DFT results

defect chalcopyrite ZnIn₂Te₄ by DFT-r2SCAN -> density 5.56 g/cm³, energy above competing phases -16 meV/atom, cohesive energy 2.70 eV/atom [observed: density 5.83 g/cm³ (defect chalcopyrite)]
CsMnCrBr₆ (space group F-43m) by r²SCAN+U+rVV10 -> computed least direct gap 0.52 eV
NiAs-type IrSn by DFT-r2SCAN -> resistivity at 300 K of a square wire 8 nm wide in r2SCAN 19.7 μΩ cm
Ba₃Sc₂O₅Te (space group P4/mmm) by DFT-HSE06 -> volume 18.9 Å³/atom
Be(N₃)Cl (space group Pnma) by r²SCAN+rVV10 -> volume 15.0 Å³/atom
Li₂(OH)Cl (space group P4mm) by DFT-HSE06 -> computed band gap 6.88 eV
Zn₂GeSiAs₄ (space group C2) by r²SCAN+rVV10 -> density-of-states mass of the electrons 0.16 mₑ, electron mass in the lightest direction 0.14 mₑ, electron mass in the heaviest direction 0.15 mₑ, electrons' distance to the next band at their edge 0.23 eV, density-of-states mass of the holes 0.37 mₑ, hole mass in the lightest direction 0.26 mₑ
Ce₂N₂S (space group P-3m1) by DFT-r2SCAN -> density 6.35 g/cm³, energy above competing phases -159 meV/atom, cohesive energy 6.06 eV/atom
K₂GeF₆ (space group P-3m1) by DFT-r2SCAN -> static dielectric constant 6.3
K2MgH4 (space group I4/mmm), carriers: holes by full matrix elements in PBEsol, on HSE06's bands -> hole mobility from full matrix elements 12 cm²/(V s)
AcIrB (space group Cmce) by DFT-PBE -> volume 20.5 Å³/atom
HfZr (space group P-6m2) by DFT-PBEsol -> resistivity at 300 K 45.3 μΩ cm